DFT results

compound & space group & method & volume [A^3/atom] \\
\hline
ZrAl₂O₅ & C2/c & r²SCAN & 11.4 \\